First-principles data

compound & symmetry & functional & result \\
\hline
MgPtZnIn & F-43m & r2SCAN meta-GGA & electronic density of states near the Fermi level (within about 0.2 eV) 0.274 states/eV per atom; mean magnitude of the group velocity on the Fermi surface 11.68 10⁵ m/s; directionally averaged bare plasma frequency 7.557 eV; ⟨ρλ⟩ (orientational average) 10.17 10⁻¹⁶ Ω m² \\
ZrSi2-type HfGe$_2$ & - & DFT-LDA & electronic density of states near the Fermi level (within about 0.2 eV) 0.264 states/eV per atom \\